Si₂Ge≡Si• centre near the HfO₂/SiO₂/Si₀.₅Ge₀.₅(001) interface, Si₀.₅Ge₀.₅ pseudomorphically strained to Si, 0.6 Å into the Si0.5Ge0.5 from interface 1, the upper (001) face of Si0.5Ge0.5 against SiO2
functional: HISS
remark: one site in one model; one charge is only metastable; the same calculation in HSE06 failed its lab check on Si and SiC
trap energy ET − EV for the +1/0 transition, with respect to the Si₀.₅Ge₀.₅ valence band: -0.21 eV